Formula	Symmetry	Theory	Volume [Å³/atom]
rubidium sodium silver chloride RbNaAg₂Cl₄	I222	r2SCAN+rVV10	26